Computed values

compound	space group	method	result
rhombohedral aluminium carbide	-	the study of doping limits (r2SCAN+rVV10, against HSE06's band edges)	EC − EF at the n-type doping limit -0.18 eV; p-type Fermi-level pinning energy above the valence-band maximum 0.08 eV
CuIn5S8 thiospinel	-	the study of doping limits (r2SCAN+rVV10, against HSE06's band edges)	EC − EF at the n-type doping limit -0.565 eV; p-type Fermi-level pinning energy above the valence-band maximum 0.52 eV
RbAlTi3O8	#8	the study of doping limits (r2SCAN, against HSE06's band edges)	EC − EF at the n-type doping limit 1.07 eV; p-type Fermi-level pinning energy above the valence-band maximum 2.23 eV
LiCuIn2Se4	#82	the study of doping limits (r2SCAN, against HSE06's band edges)	EC − EF at the n-type doping limit 0.08 eV; p-type Fermi-level pinning energy above the valence-band maximum 0.24 eV; lesser of the p-type doping limit above EV and the n-type doping limit below EC 0.08 eV
Ag2GeO3 (silver metagermanate)	#19	the study of doping limits (r2SCAN+rVV10, against HSE06's band edges)	EC − EF at the n-type doping limit -0.45 eV; p-type Fermi-level pinning energy above the valence-band maximum -0.53 eV
K2AuP	#63	the study of doping limits (r2SCAN+rVV10, against HSE06's band edges)	EC − EF at the n-type doping limit -0.448 eV; p-type Fermi-level pinning energy above the valence-band maximum -0.58 eV
Mg4Te3Se	#115	the study of doping limits (r2SCAN+rVV10, against HSE06's band edges)	EC − EF at the n-type doping limit -0.35 eV; p-type Fermi-level pinning energy above the valence-band maximum 0.33 eV
T2-MgAl2C2	P-3m1	the study of doping limits (r2SCAN, against HSE06's band edges)	EC − EF at the n-type doping limit 0.24 eV; p-type Fermi-level pinning energy above the valence-band maximum -0.02 eV; lesser of the p-type doping limit above EV and the n-type doping limit below EC -0.02 eV
SrSi7As10	#1	the study of doping limits (r2SCAN, against HSE06's band edges)	EC − EF at the n-type doping limit -0.10 eV; p-type Fermi-level pinning energy above the valence-band maximum 0.21 eV; lesser of the p-type doping limit above EV and the n-type doping limit below EC -0.10 eV
KCuTe	#194	the study of doping limits (r2SCAN, against HSE06's band edges)	EC − EF at the n-type doping limit 1.16 eV; p-type Fermi-level pinning energy above the valence-band maximum -1.23 eV
Ag3Hg2In3Te8	#81	the study of doping limits (r2SCAN, against HSE06's band edges)	EC − EF at the n-type doping limit -0.15 eV; p-type Fermi-level pinning energy above the valence-band maximum 0.14 eV
CsLuHgTe3	#63	the study of doping limits (r2SCAN+rVV10, against HSE06's band edges)	EC − EF at the n-type doping limit 0.52 eV; p-type Fermi-level pinning energy above the valence-band maximum -0.42 eV